First-principles data

r2SCAN run on Sr2Au2Sn in Immm finished: mean Sr Bader volume = 19.9 Å³, mean Au Bader volume = 31.1 Å³, mean Sn Bader volume = 35.3 Å³
r²SCAN+rVV10 run on Rb2KUTe4 in P2/m finished: mean Rb Bader volume = 31.2 Å³, mean K Bader volume = 21.5 Å³, mean U Bader volume = 22.7 Å³, mean Te Bader volume = 53.8 Å³
r2SCAN run on TiCo2Ni6 in C2/m finished: mean Ti Bader volume = 8.8 Å³, mean Co Bader volume = 11.3 Å³, mean Ni Bader volume = 11.4 Å³
r2SCAN run on Ca5Al6O14 in Cmc2_1 finished: mean Ca Bader volume = 12.1 Å³, mean Al Bader volume = 3.5 Å³, mean O Bader volume = 16.9 Å³
r²SCAN+rVV10 run on Tl3Pu2ZrS6 in C2/m finished: mean Tl Bader volume = 29.2 Å³, mean Pu Bader volume = 20.8 Å³, mean Zr Bader volume = 13.2 Å³, mean S Bader volume = 27.3 Å³
r2SCAN run on NaPdO(AsO4) in C2/c finished: mean Na Bader volume = 8.0 Å³, mean Pd Bader volume = 11.0 Å³, mean As Bader volume = 7.8 Å³, mean O Bader volume = 13.5 Å³
r2SCAN run on La2MgPd3Sb4 in P-4m2 finished: mean La Bader volume = 24.1 Å³, mean Mg Bader volume = 6.5 Å³, mean Pd Bader volume = 22.5 Å³, mean Sb Bader volume = 28.7 Å³
r2SCAN run on CaNb2Rh3 in P4/mmm finished: mean Ca Bader volume = 13.6 Å³, mean Nb Bader volume = 13.3 Å³, mean Rh Bader volume = 21.7 Å³